Calculations on MgZnO2 in P3m1 with r2SCAN yield a lattice parameter along the a axis of 3.261 Å and a length of lattice vector c of 5.128 Å.

Calculations on ZrCuInBi in P4/nmm, no. 129 with PBE yield a V/N of 21.3 Å^3/atom.

Calculations on lead on the indium site in Y2Sc2InN5 in R3m, no. 160 (1 of 4 replaced) with r2SCAN yield a lattice parameter along the a axis of 3.337 Å, a length of lattice vector c of 40.55 Å, an average nearest-neighbor distance at the 6-coordinate dopant site of 2.361 Å and a relative change in volume per atom of 0.493 %.

With MACE-MPA-0+D3(BJ) (machine-learned potential), we obtain for the neutral yttrium vacancy in YGaN2 in P-4m2, no. 115 (32-atom supercell, elemental reference states) a formation energy E_f of 7.29 eV.

With r2SCAN, we obtain for ordered Ga0.4Al0.6P in Cm, no. 8 a V/N of 20.4 Å^3/atom.

With PBEsol, we obtain for the (11-20) surface plane of AgCrS2 in R3m, no. 160 (6.9 Å thick) an average nearest-neighbor distance of 2.309 Å, a slab thickness between the outermost nuclei of 5.431 Å and a shortest interatomic contact of 2.243 Å.

With r2SCAN, we obtain for B2 YCu a DOS within ~0.4 eV of EF of 0.620 states/eV per atom.

With PET-OMat-S (machine-learned potential), we obtain for K4IBr2Cl in I4/mmm, no. 139 a θD from the mean sound velocity of 154.8 K.

With PBE+D3(BJ), we obtain for a sheet of CdCl2 in R-3m (3 layers) a conduction band minimum below the vacuum level of 4.31 eV.

With PBE0, we obtain for nitrogen on the oxygen site (4-fold site) in BaPbO3 in Imma, no. 74 (doped with 8.33% nitrogen) (remark: doubtful: the moment doesn't fit the electron count, so bands are partly filled on this k-mesh) a calculated energy gap between occupied and unoccupied states of 0.000 eV, a total magnetic moment per cell of 1.25 μ_B and a maximum site-projected spin moment of 0.848 μ_B.

Calculations on ScInO3 in R3c with B3LYP (remark: doubtful: it includes the strain energy of another functional's geometry) yield an energy of mixing ΔE_mix (reference states: In2O3 and Sc2O3, both in space group R-3c) of 15.84 meV per atom.

Calculations on Ti3SnO8 in C222 with rigid-ion Morse (force field) yield a V/N of 11.9 Å^3/atom.